P_{Se} in monoclinic YAgSSe (P2_1) (1 in 8) was studied in r2SCAN-L (remark: doubtful: it includes the strain energy of another functional's geometry), where its substitutional energy equals 2.11 eV.
Within PET-OMat-S+D3(BJ) (machine-learned potential), Zn substituting for Al (site 3 of 3) in Sc2InAl3N6 (Pmm2) (1 in 12) is found to have a substitutional energy of 3.63 eV.
Within HSE, Sn_{Ga} (next to 4 N) in trigonal Ga2AlN2P (P3m1) (1 in 8) (remark: doubtful: it includes the strain energy of another functional's geometry) is found to have a substitutional energy of 2.49 eV.
Ga substituting for Si in WMn2Si (P4/mmm) (1 in 8) was studied in r²SCAN, where its substitutional energy equals 0.91 eV.
Within DFT-LDA, Sc_{Hf} in hexagonal HfTe2 (P6_3mc) (1 in 8) (remark: doubtful: it includes the strain energy of another functional's geometry) is found to have a substitutional energy of -0.67 eV.
As_{Ge} in rhombohedral La2Rh3Ge (R-3m) (1 in 4) was studied in optB88-vdW (remark: doubtful: it includes the strain energy of another functional's geometry), where its substitutional energy equals -0.20 eV.
Ge_{In} (site 2 of 3) in triclinic ZnIn3AsSe4 (P1) (1 in 12) was studied in GGA-PBEsol, where its substitutional energy equals 1.34 eV.
Within SevenNet-l3i5 (machine-learned potential), Co_{Si} in trigonal VSi2 (P3_212) (1 in 18) is found to have a substitutional energy of 0.46 eV.
Cd substituting for Na in CsRbNa2S2 (P4mm) (1 in 8) was studied in HSE, where its substitutional energy equals 2.21 eV.
Within GGA-PBEsol, Ca_{Mg} in tetragonal SrMg2AuGa (I4mm) (1 in 10) is found to have a substitutional energy of 0.17 eV.
Pb substituting for Sn in SnHgS2 (P-3m1) (1 in 9) was studied in BLYP (remark: doubtful: it includes the strain energy of another functional's geometry), where its substitutional energy equals 1.00 eV.
Within HSE, S_{As} in monoclinic Cs2In2As2O (C2/m) (1 in 8) (remark: doubtful: it includes the strain energy of another functional's geometry) is found to have a substitutional energy of -0.07 eV.
Au substituting for Pd in PdSn5 (Fmmm) (1 in 4) was studied in r2SCAN+rVV10, where its substitutional energy equals 0.78 eV.
Bi_{S} (site 1 of 4) in monoclinic ordered Cd0.5Hg0.5S0.5Se0.5 (Cm) (1 in 8) was studied in GGA-PBEsol, where its substitutional energy equals 1.99 eV.
Sn_{Ge} in tetragonal Ti3Ge (I4/mmm) (1 in 9) was studied in r²SCAN, where its substitutional energy equals 0.58 eV.
Zn_{As} in cubic Ti4As3 (I-43d) (1 in 12) was studied in GGA-PBEsol, where its substitutional energy equals 1.65 eV.